formula; symmetry; method; remark; E_f [eV atom⁻¹]
tetragonal Ca3Sc2O6; I4/mmm; vdW-DF2; -; -3.5
orthorhombic Ba2Au3Ge; Pmm2; r²SCAN; -; -0.7
SrCa3Ag6Ga2; R3m; PET-OMat-S (machine-learned potential); -; -0.3
NiAl4Ga; P4/mmm; LDA; -; -0.3
triclinic BeCd3HgTe5; P1; r²SCAN; -; -0.5
orthorhombic Rh2GeSb; Pmc21; r²SCAN; -; -0.6
tetragonal Co4Pt5; I4/mmm; PBEsol; -; -0.1
orthorhombic AcLuSe3; Cmcm; PBEsol; -; -1.9
tetragonal LaAu2Si2; I4/mmm; MACE-MPA-0 (machine-learned potential); -; -0.7
hexagonal SrCuP; P-6m2; LDA; -; -0.9
BeHg3S4; P-43m; WC; doubtful: it includes the strain energy of another functional's geometry; -0.4
cubic CdPo; F-43m; OFR2; -; -0.3
rhombohedral Sb2Ga2Al3As7; R3m; r²SCAN; -; -0.2
MgCd2Zn3Se6; Cm; LDA; doubtful: it includes the strain energy of another functional's geometry; -0.7
rhombohedral Al2CO; R-3m; PBEsol; -; -1.3
tetragonal CdSn4Se5; I4/m; HSE06; doubtful: it includes the strain energy of another functional's geometry; -0.4